compound  symmetry  case  theory  remark  energy of substitution [eV]
rock-salt OSr  Fm$\bar{3}$m  W-for-Sr substitution (W$_{Sr}$), 1 of 16 replaced  DFT (r2SCAN)  -  7.1
majindeite (Mg$_{2}$Mo$_{3}$O$_{8}$)  -  Zr-for-Mg substitution (Zr$_{Mg}$) (4-fold site), 1 of 4 replaced  BEEF-vdW  doubtful: this method may have relaxed the cell to another structure than the given one  0.1
CNbV  P3m1  P-for-C substitution (P$_{C}$) (next to 6 V), 1 of 12 replaced  DFT (r2SCAN)  -  0.9
cubic BaO$_{3}$Zr  -  Cs-for-Ba substitution (Cs$_{Ba}$), 1 of 8 replaced  r2SCAN+SOC  -  5.2
SnS₂  I4₁/amd, no. 141  rhenium incorporated on the tin sublattice, 1/8 substitution  hybrid DFT (HSE06)  -  0.3
SbSe  P$\bar{3}$m1  Cl-for-Se substitution (Cl$_{Se}$) (site 3 of 3), 1 of 24 replaced  PBEsol+D3(BJ)  doubtful: it includes the strain energy of another functional's geometry  0.1
CGeSiSn  I2$_{1}$2$_{1}$2$_{1}$  B-for-C substitution (B$_{C}$), 1 of 8 replaced  SevenNet-0 (machine-learned potential)  -  -0.7
Al$_{3}$BaPd$_{2}$  P6/mmm  Cu-for-Pd substitution (Cu$_{Pd}$), 1 of 12 replaced  vdW-DF-C09  doubtful: it includes the strain energy of another functional's geometry  1.1
Au$_{2}$MnPd$_{9}$  P4/mmm  Ni-for-Au substitution (Ni$_{Au}$), 1 of 8 replaced  DFT (PBEsol)  -  0.5
FeMnNi$_{4}$Pt$_{2}$  C2/m  Zn-for-Fe substitution (Zn$_{Fe}$), 1 of 4 replaced  SevenNet-l3i5 (machine-learned potential)  -  -0.4
Ge  P4$_{3}$2$_{1}$2  Bi at a substitutional site (Bi$_{Ge}$) (site 1 of 2), 1 of 48 replaced  r2SCAN+SOC  doubtful: it includes the strain energy of another functional's geometry  1.3
S$_{3}$Zr  P2$_{1}$/m  Ag-for-Zr substitution (Ag$_{Zr}$), 1 of 8 replaced  DFT-LDA  doubtful: it includes the strain energy of another functional's geometry  7.0
AlGa$_{3}$P$_{4}$  C222$_{1}$  In-for-Ga substitution (In$_{Ga}$) (site 1 of 2), 1 of 12 replaced  hybrid DFT (HSE06)  doubtful: it includes the strain energy of another functional's geometry  0.5
I$_{5}$KSn$_{2}$  Fmmm  Al-for-Sn substitution (Al$_{Sn}$), 1 of 8 replaced  DFT (PBEsol)  -  1.0
monoclinic O$_{2}$Zr  -  Au-for-Zr substitution (Au$_{Zr}$), 1 of 8 replaced  r2SCAN-L  doubtful: it includes the strain energy of another functional's geometry  12.4
Ag$_{2}$Co$_{5}$Ni  Cm  Au-for-Ag substitution (Au$_{Ag}$) (next to 2 Ag and 11 Co), 1 of 6 replaced  hybrid DFT (HSE06)  doubtful: it includes the strain energy of another functional's geometry  -0.8
CaI$_{6}$Mn$_{2}$  P$\bar{3}$1m  Se-for-I substitution (Se$_{I}$), 1 of 18 replaced  DFT (r2SCAN)  doubtful: it includes the strain energy of another functional's geometry  1.4
InS  Pnnm  Ca-for-In substitution (Ca$_{In}$), 1 of 16 replaced  DFT (PBEsol)  doubtful: it relaxed to a cell whose proportions differ from the given one's by over 8%  -1.5
orthorhombic CaO$_{3}$Ti  Pnma  Zr-for-Ti substitution (Zr$_{Ti}$), 1 of 8 replaced  DFT (r2SCAN)  -  -0.4
ilmenite CdO$_{3}$Sn  R$\bar{3}$  Si-for-Sn substitution (Si$_{Sn}$), 1 of 8 replaced  MS1  doubtful: it includes the strain energy of another functional's geometry  -2.2
N$_{6}$Nb$_{2}$Ti$_{3}$V  Pmm2  Sb-for-Nb substitution (Sb$_{Nb}$) (site 1 of 2), 1 of 8 replaced  DFT (r2SCAN)  -  6.2
L12 TiIr3  Pm-3m  La substituting for Ti, 1 in 8  DFT (PBEsol)  -  3.2
breyite (CaSiO3)  P-1  Bi substituting for Ca (site 1 of 3), 1 in 6  hybrid DFT (HSE06)  -  6.8
6R-S$_{2}$Ta  -  Ce-for-Ta substitution (Ce$_{Ta}$) (site 2 of 2), 1 of 8 replaced  SevenNet-l3i5 (machine-learned potential)  doubtful: it includes the strain energy of another functional's geometry  0.0